Calculated properties

Calculations on the (10-10) surface of ScAl3O6 in P-3m1 (5.4 Å film) with rigid-ion Morse (force field) yield an E_surf of 1.83 J/m². With r2SCAN meta-GGA, we obtain for the Sn(Ge) defect in ordered Si0.875Ge0.125 in P-43m (1 in 4) a calculated largest gap near E_F of 0.552 eV and a calculated HOMO-LUMO gap of 0.552 eV. Calculations on the Pb(Al) defect in ordered In0.5GaAl0.5O3 in R3 (1 in 4) with LAK yield a total spin magnetic moment of the cell of 1 Bohr magnetons and a largest on-site spin moment of 0.224 Bohr magnetons. With vdW-DF-cx, we obtain for the Ta(Nb) defect in NbWO4 in P-6m2 (1 in 4) a N(E) within ~0.4 eV of E_F of 0.328 states/eV per atom. With vdW-DF-C09, we obtain for the neutral Zr(Ti) defect in ordered Zr0.5Ti0.5S2 in P-3m1 (24-atom cell, from the pure elements) an E_form of -0.78 eV. Calculations on the Cd(Bi) defect in sodium bismuth tetrafluoride (NaBiF4) in R-3m (1 in 4) with BLYP (remark: doubtful: it includes the strain energy of another functional's geometry) yield a ΔE_sub of 2.66 eV. With PET-OMAD-S (machine-learned potential), we obtain for the neutral V(Ti) defect (site 1 of 2) in ordered Hf0.25Ti0.75N in R-3m (32-atom cell, from the pure elements) an E_form of 3.75 eV. With DFT (PBEsol), we obtain for ordered Mg0.25Zn0.375Cd0.375O in Pm a m_e* of 0.13 m0. Calculations on the (010) surface of WGeSi in Cmmm (16.2 Å film) with r2SCAN meta-GGA yield a workfunction of 4.39 eV. With SCAN, we obtain for a neutral Ag vacancy in chalcopyrite AgGaS2 in I-42d (32-atom cell, from the pure elements) (remark: doubtful: it includes the strain energy of another functional's geometry) an E_form of 1.17 eV. With DFT-LDA, we obtain for the La(Zr) defect (site 2 of 2) in ordered ZrGe0.5Si0.5O4 in I-4 (1 in 4) a unit-cell edge length a of 4.837 Å, a c-axis lattice parameter of 10.68 Å, a ⟨d⟩ from the doped site to its 8 NNs of 2.396 Å and a relative change in volume per atom of 5.558 %. With PET-MAD-S 1.6 (machine-learned potential), we obtain for the neutral C(i) defect in RuCuAl2 in P4/mmm (32-atom cell, from the pure elements) an E_form of 2.90 eV. With revPBE+D3(BJ), we obtain for a 2D slab of 2H-tin(IV) sulfide (4 layers) a calculated bandgap of 1.10 eV. Experimentally, SnS2 (P-3m1) has a band gap of 2.27 eV (monolayer). With DFT (PBE), we obtain for the (010) surface of lutetium orthotantalate (LuTaO4) in Pc (5.1 Å film) a calculated bandgap of 3.92 eV. With DFT (PBEsol), we obtain for praseodymium sesquioxide (Pr2O3) in P-3m1 a ΔE_f of -3.44 eV atom⁻¹. In experiments on Pr2O3 (P-3m1), the formation enthalpy is -1820 kJ/mol, or -3.78 eV/atom (A-type hexagonal, 298 K). With DFT (PBE), we obtain for the (001) surface of thallous iodide (TlI) in Fm-3m (7.1 Å film) an E_vac − E_VBM of 5.38 eV. Experimentally, TlI (Cmcm) has an ionisation energy of 5.6 eV (photoelectric emission). With PET-OMat-S (machine-learned potential), we obtain for K2NaAlP2 in Ibam a cell volume per atom of 25.8 Å^3/atom. Calculations on Ni2InBi in Pmn21 with PET-OMat-S (machine-learned potential) yield a G_Hill of 28.47 GPa, an E_Hill of 77.55 GPa, an isotropic Poisson ratio (VRH) of 0.362, a speed of sound (longitudinal, polycrystalline) of 3.570 km/s, a v_t (polycrystal) of 1.661 km/s and an elastic-constant Debye temperature T_D of 213.5 K. With SevenNet-0 (machine-learned potential), we obtain for the (001) surface of rock-salt RbF in Fm-3m (11.5 Å film) an E_surf of 0.15 J/m². Calculations on the (100) surface of CoNi2Si6 in Immm (7.5 Å film) with MACE-MPA-0 (machine-learned potential) yield an E_surf of 1.33 J/m². Calculations on the Si(B) defect in Al3BN4 in Cmc21 (1 in 8) with r2SCAN meta-GGA (remark: doubtful: the cell isn't fully relaxed) yield a ΔE_sub of 1.13 eV. With WC, we obtain for ordered Sr0.5Ca0.5ZrNb2O8 in C2 a direction-averaged hole mass m_h (harmonic mean) of 1.874 m0. Calculations on the (100) surface of HfZrO4 in Cmmm (10.3 Å film) with HSE06 hybrid DFT yield a calculated E_g^dir of 4.238 eV. Calculations on a 2D slab of HfTaSe4 in C2/m (2 layers) with optB88-vdW yield a workfunction of 5.07 eV. With r2SCAN+D3(BJ), we obtain for Hf4ZrSe10 in C2/m (remark: doubtful) a direction-averaged hole mass m_h (harmonic mean) of 0.552 m0. Calculations on platinum diarsenide (PtAs2) in C2/m with optB88-vdW yield a N(E) within ~0.2 eV of E_F of 0.347 states/eV per atom. With DFT (PBEsol), we obtain for the Sn(Sb) defect in gold diantimonide (AuSb2) in Pa-3 (6.25% Sn) a unit-cell edge length a of 6.665 Å, a ⟨d⟩ from the doped site to its 4 NNs of 2.799 Å and a relative change in volume per atom of -0.290 %. Calculations on the neutral V(Mo) defect (next to 6 Se) in ordered MoS0.5Se1.5 in P3m1 (under -1% of biaxial strain in the (0001) plane, 24-atom cell, from the pure elements) with PBE+D3(BJ) yield an E_form of 5.09 eV. With HSEsol, we obtain for the (0001) surface of alpha-quartz silicon dioxide in P3221 (9.1 Å film) an electron affinity (EA) of 4.35 eV. Measurements on SiO2 (phase not stated) find an electron affinity of 0.9 eV. Calculations on the neutral V(Se) defect (site 3 of 3) in ordered GaSe0.75S0.25 in P3m1 (32-atom cell) with HSE06@PBE yield a calculated largest gap near E_F of 0.776 eV and a calculated HOMO-LUMO gap of 0.776 eV. Calculations on the (010) surface of CoFe in Cmme (8.1 Å film) with DFT (PBE) yield a N(E) within ~0.2 eV of E_F of 1.102 states/eV per atom, a degree of spin polarisation around E_F of -70.74 % and a largest on-site spin moment of 2.730 Bohr magnetons. With BLYP, we obtain for CsCl-type NiMn a N(E) within ~0.2 eV of E_F of 0.764 states/eV per atom, a degree of spin polarisation around E_F of -68.86 % and a largest on-site spin moment of 3.352 Bohr magnetons.